HSE gives a neutral Te interstitial in Sc3Te4 in Pbam (28-atom cell) an average DOS within approximately ±0.4 eV of the Fermi level of 0.194 states/eV per atom.